Calculated properties

V-Cu compound V2Cu (space group P-3m1, no. 164) by PET-OMat-S (machine-learned potential) => single-crystal elastic constant C11 216.7 GPa, single-crystal elastic constant C12 164.4 GPa, single-crystal elastic constant C13 100.2 GPa, single-crystal elastic constant C33 273.7 GPa, single-crystal elastic constant C44 24.53 GPa
AsCCr4Mn2 (space group P-3m1, no. 164) by DFT-PBEsol => D_calc 7.620 g/cc, mean distance to the closest neighbouring atom 2.191 angstrom, lattice constant a 2.728 angstrom, cell parameter along the c axis 13.69 angstrom, mean bond length between the Mn site and its 12 nearest neighbours 2.584 angstrom
GePdS3 (space group C2/m, no. 12) by rev-vdW-DF2 => volume per atom 21.4 Å³/atom
C22H4F8O2 (space group P-1), at 4 GPa by PET-MAD-S 1.6+D3(BJ) (machine-learned potential) => lowest Γ-point phonon frequency excluding acoustic modes (imaginary reported as negative) 56.54 1/cm
iron aluminum germanide FeAl6Ge2 (space group P-62m, no. 189) by PBEsol+DMFT => max. long-lived d moment (PM state) 0.182 μ_B, largest unscreened (instantaneous) d-shell local moment 1.606 μ_B, quasi-particle mass in units of the bare band mass 1.135
F3NS (space group Pnma, no. 62) by HSE06+D3 => D_calc 2.239 g/cc, mean distance to the closest neighbouring atom 1.485 angstrom, min. N–1NN distance 1.401 angstrom, longest N bond length in the first coordination shell 1.401 angstrom
V-W-Mn compound VWMn4 (space group P-3m1, no. 164), in the NbWMn4 lattice by MACE-MPA-0 (machine-learned potential) => K_0 158 GPa
Ce-Cu-Pb compound CeCu2Pb2 (space group I4/mmm, no. 139) by DFT-PBEsol => spin polarisation of the electronic states near the Fermi level 84.25 %, highest spin magnetic moment among all atomic sites 0.914 μ_B
ordered VMo0.5W0.5S4 (space group Pmm2, no. 25), in the Ta2MoWS8 lattice by r2SCAN+D3(BJ) => electronic density of states near the Fermi level (within about 0.4 eV) 0.481 states/eV per atom
Sr3VN3 (space group Cmcm) by DD-PBE0 => calculated min. direct gap 2.058 eV
V-Ru compound VRu (space group Imma, no. 74) by BEEF-vdW (remark: doubtful: it includes the strain energy of another functional's geometry) => ΔE_f -0.22 eV atom⁻¹
Ag2SnGeTe4 (space group Fmm2) by vdW-DF3-opt2 => calculated E_gap 0.00 eV
indium gallium antimonide In6GaSb7 (space group R3, no. 146) by HISS => calculated min. direct gap 0.764 eV, hole conductivity effective mass (directional harmonic mean) 0.087 m_e
CClN (space group R3m, no. 160) by HSE06+BSE => binding energy of the lowest zero-momentum exciton 3.843 eV, excitation energy of the lowest-lying bright excitonic state 4.657 eV, RI at 589 nm (incl. excitons) 1.706
Au3O6Sb (space group Cmmm, no. 65) by SevenNet-l3i5 (machine-learned potential) => volume per atom 14.5 Å³/atom
C4H10N4Se2 (space group P-1, no. 2), at 4 GPa by rVV10 => electron band mass 1.95 m_e
nickel silicide Ni3Si (space group Fm-3m, no. 225) by DFT (LDA) => volume per atom 10.2 Å³/atom
Mg-Sc-Au-Ga compound Mg2ScAu2Ga2 (space group R-3m, no. 166) by PET-OMat-S (machine-learned potential) => G_VRH 38.10 GPa, VRH-averaged elastic modulus E 98.23 GPa, single-crystal elastic constant C11 154.2 GPa, single-crystal elastic constant C12 70.81 GPa, single-crystal elastic constant C13 44.75 GPa, single-crystal elastic constant C33 97.66 GPa
TiCuAg3Al (space group Amm2) by MACE-MPA-0 (machine-learned potential) => ΔE_f -0.01 eV atom⁻¹
C2H8CaN2O4Te2 (space group P2_1/c, no. 14), at 8 GPa by DFT-r2SCAN => electron band mass 1.89 m_e
calcium nickel phosphide Ca2Ni3P (space group R-3m, no. 166) by MS0 => electronic density of states near the Fermi level (within about 0.2 eV) 0.537 states/eV per atom
B2 PuSe by WC => total magnetic moment per atom 2.96 μB/atom
Rh-Ni-Al compound RhNi3Al4 (space group P4/mmm, no. 123) by rVV10 => lowest Γ-point phonon frequency excluding acoustic modes (imaginary reported as negative) 123.6 1/cm
Ru-Rh-Ni compound Ru2Rh4Ni5 (space group P-1, no. 2) by MACE-MPA-0 (machine-learned potential) => K_0 239 GPa
Co-Pt-Cu-Al compound CoPtCu3Al3 (space group P4mm, no. 99), in the CoPtNi3Al3 lattice by DFT-PBEsol => v_t (polycrystal) 2.737 km s⁻¹, Debye temperature from elastic constants 402.4 K
sodium silver vanadium telluride NaAg3VTe4 (space group P-43m, no. 215) by DFT (LDA) => calculated E_gap 0.00 eV
CdSSeSn (space group P2/m, no. 10) by PET-OMAD-S (machine-learned potential) => volume per atom 23.0 Å³/atom
mercury indium bromide HgInBr4 (space group P-1, no. 2) by MACE-MPA-0+D3(BJ) (machine-learned potential) (remark: without LO-TO splitting) => highest phonon wavenumber at q = 0 (without LO–TO splitting) 236 1/cm
FSiSr (space group R-3m, no. 166) by MS2 (remark: doubtful: it includes the strain energy of another functional's geometry) => ΔE_f -2.07 eV atom⁻¹
Li3PSe4 (space group Pmn2_1, no. 31) by HISS (remark: doubtful) => electron band mass 0.62 m_e
Ti-Cr-Mn compound Ti5CrMn6 (space group Immm, no. 71), at 2.5 GPa by mBEEF => calculated E_gap 0.00 eV
SrPd6Bi (space group Cmmm), on the lattice of CaPd6Bi by DFT-PBEsol => electronic density of states near the Fermi level (within about 0.4 eV) 0.469 states/eV per atom